Calculations on Si–N bond cleavage by aqueous OH⁻ in the silicon nitride cluster model SiF3-NHSiH3 (1 extra explicit H2O, 1 M etchant, associative mechanism) with ωB97M-V/C-PCM//B3LYP-D4 (remark: this method missed its lab check; the change with temperature is unreliable; with so few waters the barrier may be far off; ωB97M-V's Si-N barriers are far below those from measured etch rates) yield a log10 of the per-bond transition state theory rate in s⁻¹ at 80 °C in 1 M etchant of 0.9. With r2SCAN-D4/SMD//B3LYP-D4, we obtain for aqueous Si-N scission with H3PO4 as the etching species (Si(OH)3-N(CH3)SiH3 cluster for SiCN) (with 3 extra explicit water molecules and 1 M etchant, via an associative route) (remark: this method missed its lab check; the change with temperature is unreliable; ωB97M-V's Si-N barriers are far below those from measured etch rates) a log10 of the per-bond transition state theory rate in s⁻¹ at 80 °C in 1 M etchant of 7.1 and a log10 of the per-bond transition state theory rate in s⁻¹ at 160 °C in 1 M etchant of 6.0. With LC-ωPBE-D3(BJ)/SMD//B3LYP-D4, we obtain for the cleavage of the Si–O bond by aqueous OH⁻ in the Si(OSiH3)F2-OSiH3 cluster model of SiO2 (no extra explicit H2O, [etchant] = 1 M, associative mechanism) (remark: this method missed its lab check; the change with temperature is unreliable; with so few waters the barrier may be far off) a log10 of the per-bond transition state theory rate in s⁻¹ at 80 °C in 1 M etchant of 1.6. Calculations on the aqueous cleavage of the Si-C bond of Si(CH3)(OH)2-CH3 (a cluster model of a low-k organosilicate) by HF (3 further explicit waters, etchant at 1 mol/L, dissociative path) with LC-ωPBE-D3(BJ)/SMD//B3LYP-D4 (remark: this method missed its lab check; the change with temperature is unreliable) yield a log10 of the per-bond transition state theory rate in s⁻¹ at 80 °C in 1 M etchant of -13.4. With LC-ωPBE-D3(BJ)/SMD//B3LYP-D4, we obtain for neutral aqueous hydrolysis of Zr(OH)3–OZr(OH)3 (a cluster mimicking ZrO2) at the Zr–O bond (hydrolyzed in pure water, 3 more waters included explicitly) (remark: this method missed its lab check; the change with temperature is unreliable; the metal has fewer neighbors than in many solids, so may react far more easily than its film; the metal may hold too few waters; ωB97M-V's barriers on metals are below measured ones; forms with a further bridge, which can be much lower, were left out) a log10 of the Eyring rate constant per bond (s⁻¹) in pure water at 80 °C of 5.0 and a log10 of the Eyring rate constant per bond (s⁻¹) in pure water at 160 °C of 6.3. Calculations on water-induced Si–Si bond scission in the Si(SiH3)(OH)2-SiH3 cluster model of silicon in aqueous solution (1 extra explicit H2O, pure water, associative mechanism) with r2SCAN-D4/SMD//B3LYP-D4 (remark: this method missed its lab check; the change with temperature is unreliable) yield a log10 of the Eyring rate constant per bond (s⁻¹) in pure water at 80 °C of -4.1 and a log10 of the Eyring rate constant per bond (s⁻¹) in pure water at 160 °C of -2.2. Calculations on the splitting of the SiH-Si bond by OH⁻ at a (111)-type corner atom of a water-solvated ten-atom silicon cage with dangling bonds saturated by hydrogen (with 3 extra explicit water molecules and 1 M etchant, via an associative route) with LC-ωPBE-D3(BJ)/SMD//B3LYP-D4 (remark: this method missed its lab check; the change with temperature is unreliable) yield a log10 of the per-bond transition state theory rate in s⁻¹ at 80 °C in 1 M etchant of 0.0.